According to optB86b-vdW, InTeCl (space group Pmmn) has a D_calc of 5.07 g/cc and a Fermi-level density of states of 0.238 per eV per atom.
At the r²SCAN level, H4Li3Pt3 (space group No. 10) shows a net magnetization of 0.0 μB per atom.